First-principles data

When ScInS2 in R3m is calculated with GW (G0W0 from r2SCAN), the calculated E_g^dir is 2.62 eV, the quasiparticle weight at the valence band maximum is 0.76, the Z factor at the conduction band edge is 0.76, the calculated band gap with SOC is 1.26 eV and the calculated smallest direct gap including spin–orbit coupling (SOC) is 2.61 eV.

We ran DFT-HSE06 on KScHBP2O9 in P-1 and found that its calculated E_g^dir is 7.13 eV and its calculated band gap with SOC is 7.11 eV.

When Ba2ZnF6 in Cmce is calculated with DFT-HSE06, the calculated E_g^dir is 7.42 eV and the calculated band gap with SOC is 7.42 eV.

When NaTl3W2O8 in P-3m1 is calculated with DFT-HSE06, the calculated E_g^dir is 4.83 eV, the calculated band gap with SOC is 4.26 eV and the calculated smallest direct gap including spin–orbit coupling (SOC) is 4.63 eV.

We ran DFT-HSE06 on Cs2KMo3F12 in R-3m and found that its calculated E_g^dir is 3.32 eV.

When Ba4Ga4SnSe12 in P-421c is calculated with DFT-HSE06, the calculated E_g^dir is 2.43 eV, the calculated band gap with SOC is 2.29 eV and the calculated smallest direct gap including spin–orbit coupling (SOC) is 2.29 eV. Experiment gives it a band gap of 2.16 eV (tetragonal).

When Li2CeUS4 in P2/m is calculated with DFT-HSE06, the calculated E_g^dir is 0.37 eV.

When Na3Ce3PuS8 in R-3m is calculated with DFT-HSE06, the calculated E_g^dir is 1.33 eV.